Relaxed structures from a DFT study of La on Hf's site next to interstitial H in HfO2 (Pca21)

They can include metastable forms, forms that only their symmetry keeps from distorting, and reference structures, such as a clean host or a free molecule. Many lattices were held, and may come from another functional. Learned potentials proposed many of the starting structures, and made any amorphous part.

A supercell with the defect (1 H, 47 Hf, 1 La and 96 O atoms, charge -1, net moment 1 μB), relaxed in HSE06:
145
Lattice="-5.2461 -10.0602 5.0588 -5.2461 5.0301 -10.1176 5.2461 -5.0301 -10.1176" pbc="T T T"
Hf -0.177 -1.182 -17.702
O -1.383 -4.861 -16.473
O -1.406 0.18 -16.441
O -3.302 -2.878 -15.876
O -0.702 -2.17 -15.888
Hf -2.45 -6.204 -15.185
Hf 0.181 -3.854 -15.166
Hf -2.444 -1.182 -15.158
O -1.324 -4.731 -13.979
O -3.871 -5.255 -13.913
O -3.836 -0.193 -13.91
O -1.21 0.196 -13.915
O -2.034 -7.288 -13.468
O -4.526 -2.872 -13.367
O 0.704 -2.847 -13.352
O -4.597 -7.935 -13.346
O -1.931 -2.129 -13.319
Hf -2.823 -8.912 -12.654
La -0.087 -6.266 -12.58
Hf -5.416 -6.211 -12.645
Hf -2.787 -3.87 -12.646
Hf 2.493 -3.813 -12.618
Hf -0.169 -1.166 -12.635
Hf -2.792 1.167 -12.648
O -4.048 -10.254 -11.384
O -1.435 -9.911 -11.384
O -4.041 -5.211 -11.387
O 3.895 -4.824 -11.386
O -4.021 -0.184 -11.388
O -1.403 0.206 -11.38
O 1.361 -5.073 -11.264
O -1.467 -4.756 -11.276
O -3.327 -7.885 -10.845
O -5.949 -7.201 -10.826
O -3.348 -2.833 -10.834
O 1.91 -2.767 -10.838
O -5.948 -2.173 -10.843
O -0.69 -2.135 -10.81
O -3.321 2.166 -10.836
O -0.749 -7.175 -10.463
Hf -2.455 -11.236 -10.115
Hf -5.067 -8.889 -10.121
Hf 0.189 -8.904 -10.127
Hf -2.472 -6.191 -10.052
Hf 2.813 -6.178 -10.112
Hf -5.067 -3.854 -10.12
Hf 0.176 -3.818 -10.071
Hf -2.447 -1.169 -10.12
Hf -5.066 1.172 -10.117
O -3.838 -10.249 -8.858
O -1.218 -9.849 -8.854
O -3.86 -5.203 -8.853
O -6.46 -4.847 -8.871
O 4.027 -4.848 -8.858
O -3.835 -0.187 -8.859
O -6.454 0.181 -8.866
O -1.219 0.193 -8.851
O 1.409 -5.229 -8.81
O -1.209 -4.821 -8.805
O -1.899 -12.206 -8.313
O -4.538 -7.894 -8.317
O 0.721 -7.919 -8.267
O -7.162 -7.203 -8.306
O 3.333 -7.208 -8.31
O -4.535 -2.865 -8.31
O 0.713 -2.857 -8.276
O -7.155 -2.175 -8.31
O -1.905 -2.163 -8.316
O -4.54 2.167 -8.309
O -1.989 -7.132 -8.144
Hf -0.161 -11.219 -7.592
Hf -2.796 -8.888 -7.572
Hf 2.463 -8.893 -7.581
Hf -5.423 -6.214 -7.61
Hf -0.165 -6.22 -7.588
Hf -8.047 -3.855 -7.596
Hf -2.771 -3.856 -7.594
Hf 2.458 -3.862 -7.571
Hf -5.408 -1.177 -7.585
Hf -0.171 -1.162 -7.585
Hf -2.798 1.173 -7.586
O -4.001 -5.254 -6.36
O -6.651 -4.86 -6.358
O 1.23 -10.251 -6.332
O -4.032 -10.219 -6.33
O -1.388 -9.861 -6.328
O -9.254 -5.232 -6.328
O 1.224 -5.23 -6.309
O -1.385 -4.83 -6.301
O -4.026 -0.192 -6.331
O -1.403 0.19 -6.325
O -0.701 -12.222 -5.783
O -5.935 -7.197 -5.783
O -8.593 -2.861 -5.812
O -3.308 -2.856 -5.84
O 1.931 -2.875 -5.763
O -5.944 -2.192 -5.789
O -0.683 -2.166 -5.778
O -3.331 2.191 -5.807
O -3.315 -7.922 -5.73
O -0.665 -7.199 -5.742
Hf -5.056 -3.92 -5.151
Hf 0.182 -13.914 -5.066
Hf 0.192 -8.898 -5.051
Hf -7.685 -6.209 -5.063
Hf -2.422 -6.232 -5.074
Hf 0.183 -3.864 -5.061
Hf -2.427 -1.18 -5.061
Hf -2.438 -11.205 -5.047
Hf -5.077 -8.887 -5.046
O -3.704 -0.057 -3.857
O -3.844 -10.256 -3.795
O -1.213 -9.861 -3.79
O -3.823 -5.33 -3.817
O -9.085 -5.238 -3.807
O -6.436 -4.865 -3.824
O -1.2 -4.857 -3.788
O -1.159 0.177 -3.79
O -4.367 -3.003 -3.479
O -7.155 -7.209 -3.259
O -1.901 -2.183 -3.252
O -1.928 -12.221 -3.24
O -4.552 -7.927 -3.209
O -1.901 -7.208 -3.233
O 0.714 -2.869 -3.245
Hf -2.741 -3.931 -2.557
Hf -2.79 -8.89 -2.524
Hf -5.406 -6.215 -2.535
Hf -0.15 -6.224 -2.523
Hf -0.156 -1.179 -2.527
H -5.164 -3.551 -2.196
O -4.023 -10.261 -1.266
O -1.406 -9.88 -1.273
O -3.962 -5.281 -1.273
O -1.373 -4.844 -1.258
O -3.359 -2.805 -0.806
O -3.303 -7.92 -0.699
O -5.939 -7.204 -0.71
O -0.705 -2.17 -0.714
Hf -2.445 -11.232 -0.003
Hf -5.062 -8.888 0.001
Hf -2.433 -6.217 0.002
O -3.821 -10.253 1.263
O -3.83 -5.221 1.253
O -4.536 -7.883 1.802
